Calculated properties

At the ωB97M-V//ωB97X-D3(BJ) level, dissociative electron attachment to gas-phase FSO3H giving HOSFO⁻ (a weakly bound complex of fragments) + O (parent molecule: fluorosulfonic acid) (remark: not checked against measurements) shows a thermochemical threshold Eth(0 K) of 2.20 eV.

According to r2SCAN+rVV10, pseudomorphic W on Pd(111) (remark: this method missed its lab check on wetting; the slab's magnetism may be an artefact) has a ΔE per atom for adding monolayer 1 from unstrained bulk metal (< 0 for wetting) of 0.82 eV, a formation energy per atom of monolayer 2 relative to the unstrained bulk metal of 0.35 eV, a formation energy per atom of monolayer 3 relative to the unstrained bulk metal of 0.46 eV, a Δγ = (EML/sub − E_sub − N E_bulk)/A of 2.01 J/m2, a binding energy per atom of the first monolayer relative to free atoms (positive = bound) of 7.53 eV and an energy of the substrate-capped first monolayer relative to the uncapped overlayer, per film atom of -0.88 eV.

According to LAK on r2SCAN geometries, an In atom (with a share of the trapped electrons; neighbours O at 2.07, 2.22 and 2.26 Å; nearest metal In at 2.81 Å; 4.02 Å from the defect) at an O vacancy holding one H (charge -1; as H on metal; the missing O was bonded to 2 Ga and 1 Zn; nearest metals Ga at 1.8 Å, Zn at 2.0 Å, Ga at 2.8 Å, Zn at 3.1 Å and Zn at 3.6 Å) in amorphous InGaZnO4 of low density (5.24 g/cm³) (remark: such values missed their lab check, which had only other elements; a learned potential made the glass; it may ionize in a larger cell; metals trap two of the electrons, and in HSE06 such forms are almost never as stable as charge +1) has a quadrupole coupling constant C_Q of ¹¹⁵In of -339 MHz and an electric field gradient asymmetry parameter of 0.30.

According to rev-vdW-DF2, the reaction Co(acac)2(g) + Al(CH3)3(g) → CoAl(s) + 9/5 CH2CCHCCH(g) + 4 CO(g) + 79/10 H2(g) (acac: acetylacetonate) (remark: this method missed its lab check, putting depositions too far uphill) has a reaction energy (electronic) of 13.26 eV, a reaction Gibbs energy at 200 °C with all gaseous species at partial pressures of 1 bar of 3.66 eV, a reaction Gibbs energy at 300 °C with all gaseous species at partial pressures of 1 bar of 2.05 eV and a reaction Gibbs energy at 400 °C with all gaseous species at partial pressures of 1 bar of 0.44 eV.

According to ωB97X-D3(BJ), the gas-phase oxidative addition NbCp(CO)3 + HCl → NbHCpCl(CO)3 has a r(Cl···H) in the product (cleaved bond) of 2.81 Å, a BO_Mayer(Cl–H) of the broken bond in the product of 0.00, a product Nb-Cl bond length (bond formed by the reaction) of 2.50 Å, a Mayer bond order (MBO) of the newly formed Nb–Cl bond in the product of 0.88, a product Nb-H bond length (bond formed by the reaction) of 1.79 Å and a Mayer bond order (MBO) of the newly formed Nb–H bond in the product of 0.79.

According to r2SCAN meta-GGA, cleavage on the (01-12) plane of LiNbO3 (R3c) (structure type: LiNbO3, bulk layer spacing at the cut: 0.98 Å, terminations of the two faces: Li/O) has an unrelaxed separation energy at an opening displacement of 1.05 Å of 1.629 J/m2, an unrelaxed separation energy at an opening displacement of 1.4 Å of 2.015 J/m2, an unrelaxed separation energy at an opening displacement of 1.9 Å of 2.346 J/m2, an unrelaxed separation energy at an opening displacement of 2.6 Å of 2.556 J/m2 and an unrelaxed separation energy at an opening displacement of 3.6 Å of 2.648 J/m2.

At the B2GP-PLYP-D3(BJ)//ωB97X-D3(BJ) level, the gas-phase ion-pair formation e⁻ + InMe2(NSi2H6) → InMe2⁺ + NSi2H6⁻ + e⁻ (remark: not checked against measurements) shows a thermochemical threshold Eth(0 K) of 6.66 eV.

At the RPBE level, a single Cu atom adsorbed on a pseudomorphic Pd single layer on Cu(100) (remark: the same calculation in r2SCAN+rVV10 missed its lab check on metal adatoms; the adatom is partly embedded, or the surface buckles under it; the added element's arrangement is assumed) shows an Eb of the adatom relative to the free atom (negative = bound) of -2.756 eV.

According to scalar-relativistic r2SCAN, the argon–tellurium neutral-atom pair in isolation (lowest state identified, negative values mean the tellurium end is negative) has a dipole moment at R = 0.25 Å of 3.39 D, a dipole moment at R = 0.3 Å of 1.85 D, a dipole moment at R = 0.35 Å of 2.58 D, a dipole moment at R = 0.4 Å of -3.71 D, a dipole moment at R = 0.45 Å of -3.74 D and a dipole moment at R = 0.5 Å of -3.42 D.

At the transition-state theory on r2SCAN+rVV10 level, the reaction Si(NCO)4 → Si(NCO)3* + NCO* on bare Mo(110) (1.12 nm² cell, gas at 10 Pa) (remark: this method missed its lab check on sticking probabilities) shows an Arrhenius parameter Ea for the rate constant from the adsorbed state at 250 °C of 0.94 eV, a log10 of the forward prefactor in s⁻¹ at 250 °C, with the adsorbed state as the initial state of 13.6, a log10 k_fwd (k_fwd in s⁻¹, adsorbed reactant) at 250 °C of 4.6, a log10 kr (reverse reaction, kr in s⁻¹) at 250 °C of 4.8 and a log10(forward TOF / s⁻¹) at 250 °C, without the back reaction of 4.1.

At the scalar-relativistic CCSD(T) level, the silicon–germanium neutral-atom pair in isolation (lowest electronic state found, head-on collision, vs. center-of-mass energy) (remark: not checked against measurements) shows a minimum internuclear distance at a collision energy of 1000 eV of 0.4796 Å and a minimum internuclear distance at a collision energy of 3000 eV of 0.3185 Å.

At the transition-state theory on optB88-vdW//r2SCAN+rVV10 level, the reaction O-H* + Mo(MeCp)(CO)2(NO) → O-Mo(CO)2(NO)* + MeCpH (Mo(MeCp)(CO)2(NO) = dicarbonyl(methylcyclopentadienyl)(nitrosyl)molybdenum) at a full inhibitor layer of (dimethylamino)trimethylsilane (bound by SiMe3(NMe2) + H* → SiC3H9* + C2H7N; 2.7 per nm²) on amorphous Al2O3 film surface with an areal OH density of 7.2/nm² (cell footprint 1.11 nm², gas pressure set to 10 Pa) (remark: not checked against measurements; from a constrained structure, not a true saddle; one patch of a glass that a learned potential made; the slab has a lower form; with estimated vibrations) shows a base-10 logarithm of the per-site net rate in s⁻¹ at 150 °C, assuming no competing reactions of -19.9, a base-10 logarithm of the per-site net rate in s⁻¹ at 250 °C, assuming no competing reactions of -16.6 and a base-10 logarithm of the per-site net rate in s⁻¹ at 350 °C, assuming no competing reactions of -14.2.